Simulation summary

Calculations on NaFe2F6 (P4_2nm, no. 102) with r2SCAN+U yield a hull distance of 2 meV per atom and a mass per unit volume of 3.69 g cm⁻³.
With DFT-r2SCAN, we obtain for MnRu3 (Imm2, no. 44) a number of electrons in occupied 3d states per Mn atom of 5.6, a Mn 3d-band center vs. E_F (occupied states) of -2.96 eV, a number of electrons in occupied 4d states per Ru atom of 7.2 and a Ru 4d-band center vs. E_F (occupied states) of -3.07 eV.